Computed values

| Crystal | Space group | Case | Functional | Remark | Result |
|---|---|---|---|---|---|
| Mg2HgZnSe4 (100) | I-42m | 14.8 Å film | HSE06 hybrid DFT | - | calculated bandgap energy 2.17 eV |
| Ba6Ni5O15 | R32 | Fe substituting for Ni (site 3 of 3), 1 in 5 | PBEsol+SOC | - | total spin magnetic moment of the cell 3.994 μB; max. atomic spin moment m_s 1.659 μB; maximum absolute local orbital moment 0.260 μB |
| K2TlPO4 (100) | Imm2 | 5.7 Å film | r2SCAN meta-GGA | - | conduction band minimum below the vacuum level 0.32 eV |
| CdHgS2 (11-20) | P3m1 | 8.3 Å film | HSE06 hybrid DFT | doubtful: it includes the strain energy of another functional's geometry | surface energy σ 0.27 J m⁻² |
| Na3H2I | - | film, in (100) orientation,, about 9 Å thick (on the ordered crystal's own axes) | DFT (PBEsol) | - | conduction band minimum below the vacuum level 1.15 eV |
| Li2In2STe3 | C2 | antimony substitutional on tellurium (SbTe) (site 1 of 2), 1 in 12 | r2SCAN meta-GGA | - | substitution energy 1.57 eV |
| ZrNiAuAl (11-20) | P-3m1 | 10.6 Å film | DFT-LDA | - | DOS within ~0.2 eV of E_F 0.657 states/eV per atom |
| Cu2CdSnTe4 | I-42m | Hg substituting for Cd, 1 in 4 | HISS | - | calculated largest gap near E_F 0.816 eV; calculated occupied-unoccupied gap 0.816 eV |
| CdAl2Te4 | P-42m | neutral aluminum antisite on the cadmium site (AlCd), 28-atom cell, from the pure elements | HSE06 hybrid DFT | doubtful: it includes the strain energy of another functional's geometry | formation enthalpy 1.44 eV |
| SrAuSn2 | Cmcm | (001) surface, 9.3 Å film | DFT (PBEsol) | - | surface energy σ 0.63 J m⁻² |
| LaLuB4C4 | P4/m | - | r2SCAN meta-GGA | - | mean atomic volume 10.7 Å^3/atom |
| TiNi6Zn | P4/mmm | - | DFT (PBEsol) | - | DOS within ~0.4 eV of E_F 0.947 states/eV per atom; degree of spin polarisation around E_F -19.74 %; max. atomic spin moment m_s 0.194 μB |